Computed values

Crystal; System; Functional; Remark; Shift in electron barrier height (positive if the EWF increases) [eV]
vacancy on an O site in a stack of amorphous HfO2 with TiN(001) electrodes on both sides; 2.0 Å from the outermost atomic plane of the electrode at interface 1, coordinated by 2 Hf and 1 Ti, 8.6×10¹³ cm⁻²; DFT-HSE06; "one site in one model; only its sign was checked against measurements"; -0.04
interstitial O in a stack with an a-Al2O3 dielectric and Mo(110) top and bottom electrodes; electrode side of interface 1, 3.3 Å from the interface, 8.9×10¹³ /cm²; DFT-HSE06; "one site in one model; only its sign was checked against measurements"; -0.06
interstitial F in a TiN(001)/a-SiO2/TiN(001) stack with an excess of 1.7 O per nm²; 2.0 Å from the outermost atomic plane of the electrode at interface 1, 8.6×10¹³ cm⁻²; DFT-r2SCAN; "one site in one model; only its sign was checked against measurements"; 0.28
oxygen on carbon's site in a stack of monoclinic HfO2(001) sandwiched between Ti3AlC(001) electrodes; in the electrode, 2.1 Å from interface 1, coordinated by 6 Ti, 7.5×10¹³ cm⁻²; DFT-PBEsol; "one site in one model; the oxide holds a little charge at the Fermi level; only its sign was checked against measurements"; 0.01
nitrogen on oxygen's site in a stack of monoclinic HfO2(001) sandwiched between TaN(001) electrodes; 2.1 Å from the outermost atomic plane of the electrode at interface 1, coordinated by 2 Hf and 1 Ta, 7.5×10¹³ cm⁻²; DFT-PBEsol; "one site in one model; includes a wider rearrangement of the stack; only its sign was checked against measurements"; -0.25
Al on Mo's site in a stack of monoclinic HfO2(010) between Mo(110) electrodes; in the electrode's outer plane at interface 1, at a site bonded to 10 Mo + 1 O, 9.4×10¹³ per cm²; DFT-PBEsol; "one site in one model; only its sign was checked against measurements"; 0.01
a W vacancy in a stack of orthorhombic Hf0.5Zr0.5O2 between W(001) electrodes with 6.0 more O per nm²; in the electrode's outer plane at interface 1, at a site bonded to 2 O + 6 W, 7.5×10¹³ per cm²; LAK; "one site in one model; includes another atom's leaving its site; includes a wider rearrangement of the stack; another form of the defect shifts it differently; only its sign was checked against measurements"; -0.17
Ti vacancy in a stack of monoclinic ZrO2(010) between TiN(001) electrodes with 5.5 more O per nm²; in the electrode, 4.3 Å from interface 1, coordinated by 6 N, 9.2×10¹³ cm⁻²; DFT-PBEsol; "one site in one model; only its sign was checked against measurements"; 0.02
a Pt vacancy in a stack of amorphous HfO2 between Pt(111) electrodes; in the electrode's outer plane at interface 1, at a site bonded to 1 O + 9 Pt, 9.9×10¹³ per cm²; DFT-HSE06; "one site in one model; run without spin; only its sign was checked against measurements"; -0.04
N_O in W(110)/m-HfO2(010)/W(110) (O excess of 5.6 nm⁻²); 1.7 Å from the outermost atomic plane of the electrode at interface 1, coordinated by 2 Hf and 2 W, 9.4×10¹³ cm⁻²; DFT-HSE06; "one site in one model; only its sign was checked against measurements"; 0.10
Ti on Al's site in a stack of amorphous Al2O3 between TiN(001) electrodes with 5.2 more O per nm²; 2.2 Å from the electrode's outer plane at interface 1, at a site bonded to 1 N + 5 O, 8.6×10¹³ per cm²; DFT-HSE06; "one site in one model; only its sign was checked against measurements"; -0.22
substitutional La at the Si site in an amorphous SiO2 stack between TaN(001) electrodes with 4.0 extra O/nm²; 3.7 angstrom from the electrode's outer atomic plane at interface no. 1, inside non-crystalline SiO2, bonding partners 4 O, 8.0×10¹³ per square centimetre; LAK; "one site in one model; includes another atom's leaving its site; only its sign was checked against measurements"; -0.68
orthorhombic Hf0.5Zr0.5O2 MIM capacitor with (111)-oriented TiN electrodes, 5.6 added O atoms per nm² and one N replaced by Cl; in the electrode, 0.9 Å from interface 1, coordinated by 6 Ti, 6.3×10¹³ cm⁻²; DFT-HSE06; "one site in one model; run without spin; only its sign was checked against measurements"; 0.12
N on O's site in a stack of amorphous HfO2 and amorphous SiO2 between TiN(001) electrodes with 1.7 more O per nm²; z = 2.1 Å from the electrode's outer plane, interface 2 (with amorphous SiO2), 1 Si + 1 Ti coordination, 8.6×10¹³ cm⁻²; LAK; "one site in one model; only its sign was checked against measurements"; 0.12
La on Al's site in a stack of amorphous Al2O3 between W(110) electrodes with 6.2 more O per nm²; interface 1, 2.9 Å from the electrode's outermost plane, site with 4 O neighbours, 8.8×10¹³ per cm²; DFT-r2SCAN; "one site in one model; includes a wider rearrangement of the stack; only its sign was checked against measurements"; 0.27
Nb on Si's site in a stack of amorphous SiO2 between Mo(110) electrodes with 1.8 more O per nm²; interface 1, 2.6 Å from the electrode's outermost plane, site with 4 O neighbours, 8.9×10¹³ per cm²; LAK; "one site in one model; includes a wider rearrangement of the stack; only its sign was checked against measurements"; 0.22
interstitial F in a stack of amorphous Al2O3 between TaN(001) electrodes with 4.8 more O per nm²; 2.0 Å from the electrode's outer plane at interface 1, 8.0×10¹³ per cm²; DFT-PBEsol; "one site in one model; another form of the defect shifts it differently; only its sign was checked against measurements"; 0.11